Computed values

Formula & Symmetry & System & Functional & Remark & Highest-frequency Γ mode without LO–TO splitting [cm^-1] \\
\hline
BSb & F-43m & - & DFT (PBE) & without LO-TO splitting & 582 \\
RuSe2 & Pnnm & - & DFT (PBEsol) & without LO-TO splitting & 289 \\
rhombohedral PbSnAs$_2$ & R3m, No. 160 & - & PET-OMat-S+D3(BJ) (machine-learned potential) & without LO-TO splitting & 238 \\
C11b Cr2Al & I4/mmm & +2% uniaxial strain along [110], other dimensions held & DFT (PBE) & without LO-TO splitting & 372 \\